{"formula": "2% biaxially tensile-strained free-standing ML 2H-WS2 containing one Cl_S defect", "xc": "rev-vdW-DF2", "q at E_F = E_VBM + E_g/2 [e]": 1}
{"formula": "LiGe", "sg": "I41/a, tetragonal", "case": "relaxed using the r2SCAN functional", "xc": "DFT (r2SCAN)", "remark": "its Fermi surface is small, so slight doping could change this greatly", "ρλ along the a axis at constant λ [×10⁻¹⁶ Ω m²]": 152, "ρ₀λ product along c (constant mean free path approximation) [×10⁻¹⁶ Ω m²]": 183, "resistivity scaling figure of merit ρλ (constant-λ approximation, from orientation-averaged σ) [×10⁻¹⁶ Ω m²]": 161}
{"formula": "t-phase ZrO2 (P42/nmc) with 3.12% Sr (cation-site basis) and 1.56% compensating O vacancies (O-site basis)", "case": "Zr31SrO63 SQS supercell, one configuration, matched to the polar phase's (111) plane at +2% biaxial strain, own lowest-energy orientation", "xc": "DFT (r2SCAN)", "remark": "not checked against measurements; the tetragonal cell is distorted, and is tetragonal only on average", "mean electronic dielectric constant": 4.97}
{"formula": "Sc-doped t-Hf0.5Zr0.5O2 (P42/nmc) with 6.25% cation substitution, 1.56% charge-compensating and 3.12% uncompensated O vacancies per O site", "case": "zero pressure, one Hf15Zr15Sc2O61 SQS", "xc": "r²SCAN+rVV10", "remark": "the tetragonal cell is distorted, and is tetragonal only on average", "calculated density [g/cm^3]": 8.022, "ω_eff of the polar phonons [cm-1]": 219}
{"formula": "Ru–In pair (neutral atoms, isolated)", "case": "lowest potential curve found, separated-atom asymptote set to zero", "xc": "scalar-relativistic ωB97M-V", "remark": "not checked against measurements", "interaction energy at a separation of 0.35 Å [eV]": 8462.8, "interaction energy at a separation of 0.4 Å [eV]": 5806.9, "interaction energy at a separation of 0.45 Å [eV]": 4164.0, "interaction energy at a separation of 0.5 Å [eV]": 3087.6, "interaction energy at a separation of 0.6 Å [eV]": 1766.2, "interaction energy at a separation of 0.7 Å [eV]": 1014.3}
{"formula": "O vacancy plus added NH near the interface between amorphous Al2O3 and the amorphous InGaZnO4 beneath it", "case": "0.6 Å from interface 1 on the amorphous Al2O3 side", "xc": "TASK", "remark": "one site in one model; one charge is only metastable; the glass itself may hold the carrier; the passivant doesn't stay bonded at the defect; the same calculation in HSE06 missed its lab check", "defect level (+2/+1) above E_V of a-InGaZnO4 [eV]": -0.10}
{"formula": "amorphous SiO2 on amorphous InGaZnO4", "case": "Si atom (bonded to 3 O at 1.62 to 1.63 Å and 1 Si at 2.50 Å; 1.3 Å from the defect's centre; 4.0 Å into the amorphous SiO2 from the interface) at an O vacancy (charge 0; 3.0 Å into the amorphous SiO2 from the interface) in a stack", "xc": "HSE06 ΔSCF", "remark": "atoms' shifts narrowly missed their lab check; one small model of the interface; the frozen core made Si's shifts 12% too large in test molecules", "ΔE_B(Si 2p) referenced to the average line position inside the a-SiO2 layer without the defect [eV]": -0.41}
{"formula": "TiO2:Ga (rutile, 4 Ga_Ti + 2 V_O in 8 f.u.)", "case": "lowest-energy configuration found, relaxed to zero stress, space group P1, ideal rutile axes with a ≤ b, single domain at 0 K and constant strain", "xc": "DFT-PBEsol", "remark": "the same calculation in r2SCAN+rVV10 missed its lab check; the rutile cell is probably only metastable; undoped rutile TiO2 comes out much too soft", "min. principal dielectric constant (static)": 21.9, "intermediate principal component of the diagonalized static dielectric tensor": 26.7, "highest principal value of the static permittivity tensor": 38.6}
{"formula": "diniobium nitride (Nb2N)", "sg": "P-31m, trigonal", "case": "Mo impurity, chemical potentials bounded by the elemental phases or spontaneous vacancy formation, competing compounds not considered", "xc": "PBEsol on r²SCAN geometries", "remark": "the same calculation in r2SCAN missed its lab check; this route is in doubt", "activation energy for Nb-vacancy-mediated diffusion at equilibrium under Nb-rich conditions, referenced to the most stable site [eV]": 6.37, "equilibrium E_a for Nb-vacancy-assisted diffusion from the ground-state site, N-rich [eV]": 4.76}
{"formula": "InGaZnO4 in a low-density amorphous state at 5.53 g/cm³", "case": "O atom (bonded to 2 In and 2 Zn; 3.26 Å from the defect) at an O vacancy (charge 0; the missing O was bonded to 2 In and 2 Ga; nearest metals Ga at 1.7 Å, In at 1.8 Å, In at 2.4 Å, Ga at 2.5 Å and In at 3.3 Å)", "xc": "DFT (r2SCAN)", "remark": "not checked against measurements; a learned potential made the glass; with the core hole its sign may differ", "initial-state contribution to the O 1s binding energy shift from the average over O atoms in the defect-free film [eV]": -0.36, "change in the atom's initial-state O 1s binding energy on introducing the defect [eV]": 0.04}
{"formula": "gaseous H2O2⁺", "case": "doublet, cation of: hydrogen peroxide", "xc": "ωB97X-D3(BJ)", "zero-point vibrational energy (ZPVE) [eV]": 0.749}
{"formula": "bare Ru(0001)", "case": "(2,4-dimethylpentadienyl)(ethylcyclopentadienyl)ruthenium adsorbed on a full inhibitor layer of butylphosphonic acid (bound by BuPO3H2 → PC4H10O3* + ½ H2; 5.7 per nm²), 1.57 nm² cell", "xc": "rev-vdW-DF2//r²SCAN+rVV10", "remark": "not checked against measurements; the reference layer relaxed to a lower form", "molecular adsorption energy (negative if bound) [eV]": -0.54}
{"formula": "RhSi", "sg": "Pnma", "case": "0.2 at.% excess Rh", "xc": "PBEsol + transition-state theory with r²SCAN vibrations", "remark": "the same calculation in r2SCAN missed its lab check on diffusion in compounds; a lower path may exist", "activation energy for net-transport (not tracer) diffusion of Si along the b axis at 300 °C [eV]": 1.11, "log₁₀(D_b / cm² s⁻¹) for net Si transport at 100 °C (non-tracer)": -21.4, "log₁₀(D_b / cm² s⁻¹) for net Si transport at 300 °C (non-tracer)": -16.2, "log₁₀(D_b / cm² s⁻¹) for net Si transport at 400 °C (non-tracer)": -14.7}
{"formula": "β-silicon nitride", "case": "Ti_Si-v_N associate, charge -3, spin 1, on the N site with 3 Si at a mean 1.74 Å, about Cs symmetry, nucleus: Ti with 3 N at 2.02 to 2.11 Å and 2 Si at 2.48 Å, part of the defect and with the most spin", "xc": "DD-PBE0 on HSE06 geometries", "remark": "transition-metal guests' couplings missed their lab check; the ground state is unsure; the orbital term is left out, and may be large", "anisotropic HFCC b(⁴⁷Ti) in A∥ = A_iso + 2b [MHz]": -4.67}
{"formula": "Y,Sc-codoped polar orthorhombic (Pca2_1) Hf0.5Zr0.5O2 with Y on 6.25% and Sc on 6.25% of the cation sites and compensating vacancies on 3.12% of the O sites", "case": "cell relaxed to zero stress, single Hf14Zr14Y2Sc2O62 SQS, all units switched together via the tetragonal structure", "xc": "DFT-PBEsol", "remark": "not checked against measurements; the polar phase is strongly distorted; probably an upper bound", "ferroelectric switching energy barrier [meV per formula unit]": 23.2}
{"formula": "second intermediate along the reaction coordinate for Si–Ge cleavage by HF2⁻ in water (SiGe modeled as a Si(GeH3)2F-GeH3 cluster)", "case": "3 further explicit waters, etchant at 1 mol/L, associative path; at this point: with the bond broken and a new group on the center", "xc": "B3LYP-D4/C-PCM", "Si-Ge bond distance (bond to the leaving group) [Å]": 4.197}